First-principles data

At the DFT-r2SCAN level, monoclinic TaAgSiO₅ (Cc) shows a volume per atom of 13 Å³ per atom.